{"formula": "Ti3NbSiC2", "sg": "Cmcm", "xc": "r2SCAN", "formation energy from the elements [eV atom⁻¹]": -0.89}
{"formula": "monoclinic SrTiV₂O₈", "sg": "C2/m, no. 12", "xc": "r2SCAN", "formation energy from the elements [eV atom⁻¹]": -2.99}
{"formula": "cubic IrSn₂", "sg": "Fm3̄m, no. 225", "xc": "OFR2", "formation energy from the elements [eV atom⁻¹]": -0.31}
{"formula": "rhombohedral Mg₂LuSbO₆", "sg": "R3, no. 146", "xc": "SevenNet-0 (machine-learned potential)", "formation energy from the elements [eV atom⁻¹]": -2.58}
{"formula": "rhombohedral ScInB₂O₆", "sg": "R3̄, no. 148", "xc": "PBEsol", "formation energy from the elements [eV atom⁻¹]": -2.60}
{"formula": "Zn5In2O8", "sg": "I-4m2", "xc": "r2SCAN", "formation energy from the elements [eV atom⁻¹]": -1.54}
{"formula": "monoclinic Ca₂TaN₃", "sg": "C2/m, no. 12", "xc": "PBEsol", "formation energy from the elements [eV atom⁻¹]": -1.36}
{"formula": "scheelite lutetium orthovanadate", "xc": "r2SCAN", "formation energy from the elements [eV atom⁻¹]": -3.26}
{"formula": "rhombohedral ordered In₀.₈Ga₀.₂As", "sg": "R3̄m, no. 166", "xc": "PBEsol", "formation energy from the elements [eV atom⁻¹]": -0.05}
{"formula": "ZrSe2O6", "sg": "P-3m1", "xc": "r2SCAN", "remark": "doubtful: it includes the strain energy of another functional's geometry", "formation energy from the elements [eV atom⁻¹]": -1.79, "measured": "ZrSe2O6 (phase not stated): formation enthalpy = -1609.5 kJ/mol (298.15 K, HF solution calorimetry)"}
{"formula": "trigonal Y₃Sb₂Te", "sg": "P3̄m1, no. 164", "xc": "MACE-MPA-0 (machine-learned potential)", "formation energy from the elements [eV atom⁻¹]": -1.27}
{"formula": "monoclinic NbSI₂", "sg": "C2, no. 5", "xc": "rev-vdW-DF2", "formation energy from the elements [eV atom⁻¹]": -0.87}